DFT results

HSE06 hybrid DFT gives CsGaO2 in Pbca a calculated least direct gap of 4.98 eV and a calculated band gap with spin-orbit coupling of 4.98 eV.

HSE06 hybrid DFT gives KTlTcF₆ in P3̄1c a calculated least direct gap of 4.37 eV.